Simulation summary

cubic InLi2Ni (F-43m, #216); DFT (r2SCAN); volumetric mass density 5.32 g cm⁻³; E_hull (compound itself excluded from the hull) 65 meV per atom; cohesive energy 2.75 eV atom⁻¹; density of states at the Fermi level 0.45 per eV per atom
trigonal BaP2Zn2 (P-3m1, #164); DD-r2SCANH with spin-orbit coupling; computed energy gap 1.26 eV
hexagonal HS2Ta (P6_3/mmc, #194), temperature: 300, bands: hse06, carriers: holes, doping: 19; derived from HSE06 and from r2SCAN's bands fitted to HSE06's (with spin-orbit coupling); computed fundamental gap including spin–orbit effects 2.67 eV
Ti2Ni-type Hf2Rh; DFT (r2SCAN); computed energy gap 0.00 eV [measured: band gap 0 eV (Ti2Ni type, a metal, no gap)]